DFT results

With r²SCAN, we obtain for Mn4ZrMg (space group F-43m, cubic) a cell volume per atom of 16.5 A^3/atom.
Calculations on ULaO4 (space group R-3m, rhombohedral) with r2SCAN+U yield a cell volume per atom of 14.0 A^3/atom.